When La6CuAuGa4 (I4/mmm, no. 139) is calculated with DFT-r2SCAN, the formation energy is -0.56 eV/atom.
We ran DFT-PBEsol on TiAlNb2O8 (C222, no. 21) (remark: doubtful: it relaxed to a cell whose proportions differ from the given one's by over 8%) and found that its K0 is 183 GPa.
When LuAlB2O6 (R-3, no. 148) is calculated with TM, the volume is 9.5 A^3/atom.
When Ta5W (C2/m) is calculated with DFT (LDA), the volume is 16.8 A^3/atom.
We ran DFT-PBEsol on MgRh5 (P-62m, no. 189) and found that its wavenumber of the lowest-lying optical phonon at the Brillouin zone centre (negative if imaginary) is 135.0 1/cm.
When Cd2HgS2Te (I-4m2) is calculated with DFT-PBEsol, the wavenumber of the lowest-lying optical phonon at the Brillouin zone centre (negative if imaginary) is 32.96 1/cm.
When scandium(III) selenide (Sc2Se3) (R-3m, no. 166) is calculated with rev-vdW-DF2, the orientationally averaged effective hole mass (harmonic average) is 0.692 m_e, the G_Hill is 21.00 GPa, the aggregate Young's modulus Y (VRH) is 52.55 GPa, the elastic tensor component C11 is 99.67 GPa and the elastic tensor component C12 is 24.49 GPa.
We ran DFT-HSE06 on Mo3Ge (P4/mmm) and found that its volume is 15.0 A^3/atom.
When MgSc2Zr (P4/mmm, no. 123) is calculated with DFT (LDA), the wavenumber of the lowest-lying optical phonon at the Brillouin zone centre (negative if imaginary) is 141.9 1/cm.
When Y2Mn2IrRuGe4 (C222, no. 21) is calculated with DFT (LDA), the magnetic moment per atom is 0.57 μB per atom.
When K2AgYI6 (R3, no. 146) is calculated with DFT-HSE06, the computed direct band gap is 3.890 eV.
When Mn2NiPt9 (P-3m1, no. 164) is calculated with DFT-PBEsol, the enthalpy of mixing ΔH_mix from the Pm-3m end members MnPt3 and NiPt3 is 9.963 meV/atom, the νH is 0.321, the polycrystalline P-wave velocity is 4.589 km s⁻¹, the transverse acoustic velocity vT in polycrystalline form is 2.355 km s⁻¹ and the elastic Debye temperature θD is 323.2 K.
When A15 niobium metal is calculated with DFT-PBEsol, the N(E) within ~0.4 eV of EF is 1.371 states/eV per atom and the Γ-point frequency of the computational cell's topmost phonon branch is 226.8 1/cm.
When MoCoRh5Pb (Pmmm, no. 47) (cell parameters taken from MoCoRh5Ga) is calculated with DFT-r2SCAN (remark: without LO-TO splitting), the ω_max(Γ) is 282 1/cm.
When Zr2N2Se (P6_3/mmc, no. 194) (under 12 GPa) is calculated with HISS, the wavenumber of the lowest-lying optical phonon at the Brillouin zone centre (negative if imaginary) is 88.01 1/cm.
When ZrAu2In (Pmmm, no. 47) is calculated with DFT-r2SCAN, the N(E) within ~0.2 eV of EF is 0.546 states/eV per atom, the Drude plasma energy ħω_p averaged over directions is 6.016 eV and the product of resistivity and electron mean free path, averaged over directions is 10.29 10⁻¹⁶ Ω m².
We ran HISS on SrPbTe2 (R-3m, no. 166) and found that its computed direct band gap is 2.339 eV.
We ran r2SCAN+rVV10 on TiCuB (P-3m1) (on the lattice of TiAuB) and found that its computed energy band gap is 0.00 eV.
When GeSiCSn (P3m1, no. 156) (under 5 GPa) is calculated with DFT-r2SCAN, the lattice parameter a is 3.658 Å, the c lattice constant is 6.096 Å, the density ρ is 5.441 g/cc, the average nearest-neighbour interatomic distance is 2.076 Å, the min. Si–1NN distance is 1.887 Å and the longest Si–neighbour distance in the first coordination sphere is 1.887 Å.
When SnGeO3 (R3m, no. 160) is calculated with DFT-r2SCAN, the computed energy band gap is 0.00 eV.
When Pb3SnSTe3 (R3m, no. 160) (+2% uniaxial deformation along [0001]) is calculated with DFT-HSE06, the wavenumber of the lowest-lying optical phonon at the Brillouin zone centre (negative if imaginary) is 29.22 1/cm.
When Ni5InTe (P4/mmm) is calculated with MACE-MPA-0 (machine-learned potential), the wavenumber of the lowest-lying optical phonon at the Brillouin zone centre (negative if imaginary) is 87.04 1/cm.
We ran HSE12s on CaMg2Ag4 (I4/mmm, no. 139) and found that its volume is 21.1 A^3/atom.
We ran DFT-PBEsol on Al4ZrTiO10 (Amm2, no. 38) and found that its total (electronic + ionic) dielectric constant is 18.5.